DFT results

NaLiAu2F8 (space group C2/m), +1.2% biaxial strain in the (001) plane / r2SCAN / volume per atom: 14.3 Å3/atom